Simulation summary

SrGa3Sn in Imm2; r2SCAN meta-GGA; Bader volume averaged over Sr sites: 20.7 Å3; Bader volume averaged over Ga sites: 22.5 Å3; Bader volume averaged over Sn sites: 31.0 Å3
Tl3AgPu2Se6 in C2/m; r2SCAN+rVV10; heat of formation: -0.98 eV per atom